Computed values

Task: estimate the HSE06 result for a pair made of yttrium incorporated on the zirconium sublattice and nitrogen incorporated on the oxygen sublattice in ordered Hf0.5Zr0.5O2 (space group Pc) (polar orthorhombic phase, Hf and Zr in alternate (001) planes, charge +3, spin 1/2, on the O site with 1 Hf and 2 Zr at a mean 2.11 Å, about C1 symmetry, nucleus: Y with 7 O at 2.09 to 2.77 Å and 1 N at 2.35 Å, part of the defect, 2.35 Å from the atom with the most spin) (remark: the isotropic part lacks core polarization).
Answer: ⁸⁹Y hyperfine A-tensor eigenvalue of smallest magnitude -0.58 MHz, intermediate-magnitude principal component of A(⁸⁹Y) -0.68 MHz and largest-magnitude principal value of the ⁸⁹Y hyperfine tensor -9.56 MHz